Simulation summary

Formula  Space group  Theory  V/N [Å³/atom]
BaWC$_2$  Pnma, #62  r2SCAN+rVV10  16.0
CaMg$_3$Nb$_5$  Cm, #8  r²SCAN  21.8
BaSrTiF$_6$  P2$_1$/m, #11  r2SCAN+U  15.8
BaZrWN$_4$  P$\bar{1}$, #2  r²SCAN  16.5
Sr$_2$RuIO$_6$  P$\bar{1}$, #2  r²SCAN  15.3
BaSiBi$_2$  P4/mmm, #123  r²SCAN  33.8
Ba$_3$CaH$_7$  Cmcm, #63  r²SCAN  20.5
Ru$_2$O$_5$  Cmmm, #65  r²SCAN  12.6